Simulation summary

[the study of adsorption in HSE06+D4 (starting from r2SCAN's structures)] Al3Hf3Ti2 (space group P63/mcm), (10-10) surface: HSE06+D4 adsorption energy of nitrogen = -3.51 eV